DFT-r2SCAN run on Al₄AsPSb₂ (I4̄, no. 82), neutral point defect v(Al), 40-site supercell, all Δμ = 0 relative to the elemental phases finished: formation energy E_f = 3.8 eV
DFT-HSE06 run on GeMg₂O₈Sn₂ (C2/m, no. 12), neutral point defect v(O) (next to 3 Mg and 1 Sn), 26-site supercell, all Δμ = 0 relative to the elemental phases finished: formation energy E_f = 4.1 eV